First-principles data

## K₃PdF₅ (potassium palladium fluoride) (#62)
G0W0 from r2SCAN, before the exciton results
calculated E_g (G0W0, no excitonic correction): 5.47 eV

## Na₂O₃Te (#14)
G0W0 from r2SCAN, before the exciton results
calculated E_g (G0W0, no excitonic correction): 5.44 eV

## KPHF5 (P4/nmm)
G0W0 from r2SCAN, before the exciton results
calculated E_g (G0W0, no excitonic correction): 12.62 eV

## B₂CdO₆Zr (#148)
G0W0 from r2SCAN, before the exciton results
calculated E_g (G0W0, no excitonic correction): 6.44 eV

## antiperovskite HLi₃Se
G0W0 from r2SCAN, before the exciton results
calculated E_g (G0W0, no excitonic correction): 5.45 eV

## GaPSi₂ (#160)
G0W0 from r2SCAN, before the exciton results
calculated E_g (G0W0, no excitonic correction): 1.65 eV

## AgBiCl₆Cs₂ double perovskite
G0W0 from r2SCAN, before the exciton results
calculated E_g (G0W0, no excitonic correction): 3.39 eV

## Cs₂Nb₃TcO₁₂ (cesium niobium technetium oxide) (#160)
G0W0 from r2SCAN, before the exciton results
calculated E_g (G0W0, no excitonic correction): 2.88 eV